DFT results

monoclinic HfO2 (P21/c), La on Hf's site next to Nb on Hf's site, charge +2, spin 1, about C1 symmetry, nucleus: O with 1 O at 2.09 Å and 4 Hf at 2.20 to 2.51 Å, 8.06 Å from the atom with the most spin
functional: DFT-HSE06
spin-up minus spin-down p occupation in the atom's PAW sphere: 0.414 electrons

alpha-Al₂O₃, Ca–Ge defect pair (Ca_Al–Ge_Al), charge +2, spin 1, about C1 symmetry, nucleus: O with 4 Al at 1.88 to 2.15 Å and 1 O at 2.13 Å, 7.14 Å from the atom with the most spin
functional: DFT-HSE06
spin-up minus spin-down p occupation in the atom's PAW sphere: 0.413 electrons

ordered Hf₀.₅Zr₀.₅O₂ (Pc, #7), Au atom occupying a Hf lattice site, polar orthorhombic phase, Hf and Zr in alternate (001) planes, charge 0, spin 1/2, about C1 symmetry, nucleus: O with 1 Au at 2.04 Å, 2 Zr at 2.20 to 2.31 Å and 1 Hf at 2.29 Å, 2.85 Å from the atom with the most spin
functional: DFT-HSE06
spin-up minus spin-down p occupation in the atom's PAW sphere: 0.022 electrons